Computed values

Task: estimate the r²SCAN result for Ba3Al10TiO20 (C2/m).
Answer: rms vibrational amplitude of Ba in the a direction at 298 K 0.082 Å, RMS atomic displacement (Ba, b axis, 298 K) 0.096 Å, √⟨u_c²⟩ of Ba at 298 K 0.095 Å, rms vibrational amplitude of Al in the a direction at 298 K 0.067 Å, RMS atomic displacement (Al, b axis, 298 K) 0.064 Å and √⟨u_c²⟩ of Al at 298 K 0.063 Å